AuTaO4 in C2/c by r²SCAN => enthalpy of formation -1.66 eV per atom
K₃AsTeS₃ in Pnma, (011) slab by r²SCAN => ionization energy 5.26 eV
VMnC in P4/nmm by r²SCAN => ρ 6.01 g cm⁻³, energy relative to the most stable decomposition products 43 meV per atom, cohesive energy E_c 5.55 eV per atom, density of states at the Fermi level 0.35 per eV per atom
Sr₄SnO₅ in P2₁/c by r²SCAN => ρ 5.29 g cm⁻³, energy relative to the most stable decomposition products 77 meV per atom, cohesive energy E_c 5.10 eV per atom, density of states at the Fermi level 0.04 per eV per atom
Ta₂Mn₂Fe₂Si₅ in Ibam, double counting: fixed, kelvin: 600 by PBEsol+DMFT at 600 K with a fixed double counting => magnetic-ion PDOS normalized to the total DOS at the poorer DMFT gap edge (0 when the gap is absent or determined by a wide band) 0.00 %
Ti₂VO₆ in P2₁/c by r²SCAN+U => enthalpy of formation -3.00 eV per atom
Y₂Ti₂Si₃ in P2₁/m by r²SCAN => largest site-resolved magnetic moment 0.80 Bohr magnetons, saturation magnetisation μ_0M_s 0.00 T, magnitude of the spin polarization at the Fermi level 0.00 %, E(lowest non-FM order) − E(FM) -9 meV per magnetic atom
LuMgTiH₇ in C2/m by r²SCAN+rVV10 => ρ 4.85 g cm⁻³, energy relative to the most stable decomposition products 45 meV per atom, cohesive energy E_c 3.26 eV per atom, density of states at the Fermi level 0.10 per eV per atom